Computed values

Formula & Space group & Functional & Remark & Magnetic moment per atom [Bohr magnetons per atom] \\
\hline
Zr$_4$Ti$_2$In$_2$C$_3$Bi$_2$ & #164 & r²SCAN & - & 0.00 \\
Ca3Fe2Si3O12 & Ia-3d & r²SCAN+U+rVV10 & - & 0.00 \\
Th4CN3 & R-3m & r²SCAN & - & 0.00 \\
Sr$_5$BiP$_2$F & #140 & r²SCAN & - & 0.00 \\
La$_2$Ni$_2$S & #166 & r²SCAN & the magnetic order is undecided & 0.00 \\
GaIrO4 & Cmmm & r²SCAN & - & 0.00 \\
ordered Ge$_{0.25}$Si$_{0.75}$ & #164 & r²SCAN+rVV10 & - & 0.00 \\
NiNb2O6 & P42/mnm & r²SCAN+U & - & 0.00 \\
Be$_{13}$C$_5$N$_2$ & #62 & r²SCAN & - & 0.00 \\
LiCu$_2$Te$_2$ & #51 & r²SCAN & - & 0.00 \\
Ba$_6$Sb$_2$Te$_3$ & #167 & r²SCAN+rVV10 & - & 0.00 \\
Na4CuCl5 & P21/m & r²SCANh & - & 0.00 \\
CuOsO$_4$ & #109 & r²SCAN & the magnetic order is undecided & 0.01 \\
LiHgZn$_3$InS$_6$ & #6 & r²SCAN & - & 0.00 \\
Hg3Cd4O6(OH)Cl & C2/m & r²SCAN+rVV10 & - & 0.00 \\
Rb$_4$Sc$_3$O$_6$ & #189 & r²SCAN+rVV10 & - & 0.00 \\